DFT results

We ran hybrid DFT (HSE06) on HfTiSn2O6 in R3 and found that its volume per atom is 18 Å^3/atom.
When Co4IrPt in P4/mmm is calculated with DFT (r2SCAN), the volume per atom is 12 Å^3/atom.
When NiPd3O8 in P-3m1 is calculated with DFT (r2SCAN), the volume per atom is 11 Å^3/atom.
When InGaPb2 in P4/nmm is calculated with DFT (r2SCAN), the volume per atom is 27 Å^3/atom.